extrinsic stacking fault on (1 1 1) with displacement vector 1/6[1 1 -2] on each of two planes in fcc Al by DFT (PBEsol) (remark: not checked against measurements) → stacking fault energy 0.115 J/m²
I1 stacking fault on (0 0 0 1) with displacement vector 1/6[2 0 -2 3] in hcp Ru by DFT (PBEsol) (remark: not checked against measurements) → stacking fault energy 0.357 J/m²
complex stacking fault on (1 1 1) with displacement vector 1/6[1 1 -2] in L12 Al3Sc by DFT (r2SCAN) (remark: not checked against measurements) → stacking fault energy 0.572 J/m²
stacking fault on (1 1 0) with displacement vector 1/4[1 -1 1] in C11b MoSi2 by DFT (PBEsol) (remark: not checked against measurements) → stacking fault energy 0.293 J/m²
the complex stacking fault on (1 1 1) with displacement vector 1/6[1 1 -2] in L12 Al3Lu by DFT (PBEsol) (remark: not checked against measurements) → stacking fault energy 0.560 J/m²
superlattice extrinsic stacking fault on (1 1 1) with displacement vector 1/3[-1 -1 2] on each of two planes in L12 Al3Li by DFT (PBEsol) (remark: not checked against measurements) → stacking fault energy 0.092 J/m²
the intrinsic stacking fault on (1 1 1) with displacement vector 1/6[1 1 -2] in fcc Rh by DFT (r2SCAN) (remark: not checked against measurements) → stacking fault energy 0.253 J/m²
stacking fault on (1 1 0) with displacement vector 1/4[1 -1 1] in C11b WSi2 by DFT (r2SCAN) (remark: not checked against measurements) → stacking fault energy 0.521 J/m²